Simulation summary

1. Pt5Cu3 [Cmmm]: r²SCAN Pt 5d electron count per atom (filled states) 9.0, occupied Pt 5d band center relative to the Fermi level -3.28 eV, Cu 3d electron count per atom (filled states) 9.7, occupied Cu 3d band center relative to the Fermi level -2.40 eV